PET-MAD-S 1.6+D3(BJ) (machine-learned potential) predicts that 4H-CSi (initial space group P63mc) has an energy per atom referenced to the R3m structure of 2.10 meV atom⁻¹.